Computed values

According to GGA-PBEsol, As substituting for Ti in geikielite (MgTiO3) [R-3] (1 in 8) has a theoretical maximum gap around the Fermi energy of 2.580 eV and a theoretical HOMO-LUMO energy gap ΔE<sub>HL</sub> of 0.149 eV. Measurements on undoped MgTiO3 (R-3) find a band gap of 3.7 eV (298 K).

At the r2SCAN+rVV10 level, a two-dimensional crystal of monoclinic HfTiSe<sub>4</sub> [C2/m, monoclinic] (2 layers) shows an IP of 5.59 eV.

According to SOGGA, the (001) face of triclinic BaNi<sub>3</sub>Ga<sub>2</sub> [P-1, triclinic] (13.9 Å film) (remark: doubtful: it includes the strain energy of another functional's geometry) has a surface formation energy of 0.86 J/m2.

At the HSE06 level, tetragonal Cs<sub>2</sub>SnCl<sub>4</sub>Br<sub>2</sub> [I4/mmm, tetragonal] shows a theoretical E<sub>g</sub> (direct) of 3.485 eV.

At the vdW-DF3-opt2 level, HfTaSi2C4 [P3m1] shows a near-Fermi-level density of states (DOS, window half-width ≈ 0.4 eV) of 0.257 states/eV per atom.

According to GGA-PBEsol, the (100) face of tetragonal BaMgPt<sub>2</sub>Al [I-4m2, tetragonal] (4.3 Å film) has an E<sub>vac</sub> − E<sub>F</sub> of 2.77 eV.

According to GGA-PBEsol, the (100) surface of Cs2IrClBr5 [I4mm] (7.4 Å film) has a near-Fermi-level density of states (DOS, window half-width ≈ 0.2 eV) of 0.835 states/eV per atom, a spin polarization near E<sub>F</sub> of -75.07 % and a largest atomic spin magnetic moment of 0.526 μ_B.

According to HSE06, cubic CsRbNb<sub>2</sub>N<sub>4</sub> [F-43m, cubic] has a V/N of 21.6 Å³ per atom.